surface-hydroxylated m-HfO2(-111) (2.3 OH_t and 2.3 OH_br per nm²), Hf atom (bonded to 4 F, and to 2 O of the surface) of intact adsorbed HfF4, coverage 0.76 per nm²; r2SCAN ΔSCF on r2SCAN+rVV10 geometries (remark: not checked against measurements; less sure for a transition metal in a compound); XPS chemical shift of Hf 4f7/2 vs. Hf bonded to 4 F in HfF4(g) -2.90 eV; Hf 4f7/2 initial-state shift vs. Hf bound to 4 F in HfF4(g) -1.09 eV; Hf 4f7/2 final-state shift (screening part only) vs. Hf bonded to 4 F in HfF4(g) -1.81 eV